Calculated properties

formula & system & method & remark & result \\
\hline
amorphous hydrogenated silicon carbide (a-SiC:H) containing 42 at.% hydrogen (Si40C44H60 model) & one HCl molecule, at one cell's bottleneck, in a ring of 10 Si and 10 C atoms, centred 1.63 Å from the nearest atom of the undisturbed glass, closest contact H to H 1.46 Å, at the transition state & r2SCAN+rVV10 & the glass is a bond-switching model; for the intact gas, which may also react with the glass & maximum guest harmonic frequency in the frozen-host approximation 2360 cm-1; 2nd highest harmonic normal-mode frequency of the gas species with the glass network fixed 740 cm-1; harmonic vibrational frequency of the guest's 3rd highest mode with the glass atoms frozen 520 cm-1; 4th highest guest harmonic frequency in the frozen-host approximation 270 cm-1; 5th highest guest harmonic frequency in the frozen-host approximation 180 cm-1 \\
F-doped silicon oxide (SiOF) with 7 at.% F (amorphous Si36F8O68 model) & one He atom, saddle point at a single cell's diffusion bottleneck, in an Si7O7 ring, centered 2.1 Å from the closest atom of the guest-free glass, closest contact d(He–O) = 2.37 Å & r2SCAN+rVV10 & the glass is a bond-switching model & maximum guest harmonic frequency in the frozen-host approximation 410 cm-1; 2nd highest harmonic normal-mode frequency of the gas species with the glass network fixed 180 cm-1 \\
phosphosilicate glass with one P to eight Si (modelled as Si32P4O74) & one He atom, at one cell's lowest site, centred 3.04 Å from the nearest atom of the undisturbed glass, closest contact He to O 3.08 Å, at rest & r2SCAN+rVV10 & the glass is a bond-switching model & maximum guest harmonic frequency in the frozen-host approximation 90 cm-1; 2nd highest harmonic normal-mode frequency of the gas species with the glass network fixed 70 cm-1 \\
non-crystalline Al3O3N & one Ar atom, static structure, most stable location in one simulation box, center-to-nearest-atom distance in undisturbed glass: 2.48 Å, shortest contact: Ar···O 2.71 Å & r2SCAN+rVV10 & a learned potential made the glass & maximum guest harmonic frequency in the frozen-host approximation 240 cm-1; 2nd highest harmonic normal-mode frequency of the gas species with the glass network fixed 180 cm-1; harmonic vibrational frequency of the guest's 3rd highest mode with the glass atoms frozen 100 cm-1 \\
amorphous sp²-BN & one He atom, static structure, most stable location in one simulation box, center-to-nearest-atom distance in undisturbed glass: 3 Å, shortest contact: He···B 3.00 Å & r2SCAN+rVV10 & the glass is a bond-switching model & maximum guest harmonic frequency in the frozen-host approximation 120 cm-1; 2nd highest harmonic normal-mode frequency of the gas species with the glass network fixed 60 cm-1 \\
CH2-bridged OSG (SiCOH) with CH2 at 25% of the bridging sites (modeled as Si32C16O48H32) & one Ne atom, transition state of the bottleneck hop in one glass model, through a ring of 8 Si, 2 C and 6 O, centred 1.51 Å from the closest atom of the undistorted host, tightest contact 2.34 Å from guest Ne to host H & r2SCAN+rVV10 & the glass is a bond-switching model & maximum guest harmonic frequency in the frozen-host approximation 210 cm-1; 2nd highest harmonic normal-mode frequency of the gas species with the glass network fixed 100 cm-1 \\
non-crystalline GeS2 & one He atom, static structure, most stable location in one simulation box, center-to-nearest-atom distance in undisturbed glass: 3.34 Å, shortest contact: He···Ge 3.36 Å & r2SCAN+rVV10 & a learned potential made the glass & maximum guest harmonic frequency in the frozen-host approximation 120 cm-1; 2nd highest harmonic normal-mode frequency of the gas species with the glass network fixed 90 cm-1; harmonic vibrational frequency of the guest's 3rd highest mode with the glass atoms frozen 60 cm-1 \\
amorphous SiBCN with 8% H (modelled as Si28B24N54C8H10) & one Ne atom, at one cell's bottleneck, in a ring of 8 Si, 3 B and 11 N atoms, centred 1.97 Å from the nearest atom of the undisturbed glass, closest contact Ne to H 2.06 Å, at the transition state & r2SCAN+rVV10 & the glass is a bond-switching model & maximum guest harmonic frequency in the frozen-host approximation 280 cm-1; 2nd highest harmonic normal-mode frequency of the gas species with the glass network fixed 160 cm-1 \\
amorphous hydrogenated silicon with 10 at.% hydrogen content (simulated as H12Si108) & one CO molecule, static structure, most stable location in one simulation box, center-to-nearest-atom distance in undisturbed glass: 2.63 Å, shortest contact: O···H 2.65 Å & r2SCAN+rVV10 & a learned potential made the glass; for the intact gas, which may also react with the glass & maximum guest harmonic frequency in the frozen-host approximation 2130 cm-1; 2nd highest harmonic normal-mode frequency of the gas species with the glass network fixed 140 cm-1; harmonic vibrational frequency of the guest's 3rd highest mode with the glass atoms frozen 110 cm-1; 4th highest guest harmonic frequency in the frozen-host approximation 90 cm-1; 5th highest guest harmonic frequency in the frozen-host approximation 80 cm-1; 6th highest guest harmonic frequency in the frozen-host approximation 70 cm-1 \\
non-crystalline SiO2 & one CO2 molecule, most favorable site in one cell, center to nearest glass atom 2.98 Å before insertion, shortest contact after insertion 2.85 Å for O–O, no thermal motion & r2SCAN+rVV10 & a learned potential made the glass & 7th highest guest harmonic frequency in the frozen-host approximation 100 cm-1; 8th highest guest harmonic frequency in the frozen-host approximation 80 cm-1; 9th highest guest harmonic frequency in the frozen-host approximation 40 cm-1 \\
amorphous carbon-doped silicon oxide (SiCOH) with a methyl/Si molar ratio of one third (represented by Si30C10O55H30) & one H2O molecule, transition-state structure in one cell's limiting constriction, whose centre lies 0.85 Å from the nearest atom of the undistorted network, shortest contact 1.95 Å from guest H to host O & r2SCAN+rVV10 & the glass is a bond-switching model; a lower path may be missing & maximum guest harmonic frequency in the frozen-host approximation 3840 cm-1; 2nd highest harmonic normal-mode frequency of the gas species with the glass network fixed 3720 cm-1; harmonic vibrational frequency of the guest's 3rd highest mode with the glass atoms frozen 1630 cm-1; 4th highest guest harmonic frequency in the frozen-host approximation 440 cm-1; 5th highest guest harmonic frequency in the frozen-host approximation 360 cm-1; 6th highest guest harmonic frequency in the frozen-host approximation 220 cm-1 \\
amorphous SiO2 with one OH group to six Si (modelled as Si36O75H6) & one HCl molecule, at one cell's bottleneck, in a ring of 10 Si and 10 O atoms, centred 2.24 Å from the nearest atom of the undisturbed glass, closest contact H to O 2.12 Å, at the transition state & r2SCAN+rVV10 & the glass is a bond-switching model & maximum guest harmonic frequency in the frozen-host approximation 2760 cm-1; 2nd highest harmonic normal-mode frequency of the gas species with the glass network fixed 430 cm-1; harmonic vibrational frequency of the guest's 3rd highest mode with the glass atoms frozen 370 cm-1; 4th highest guest harmonic frequency in the frozen-host approximation 230 cm-1; 5th highest guest harmonic frequency in the frozen-host approximation 90 cm-1 \\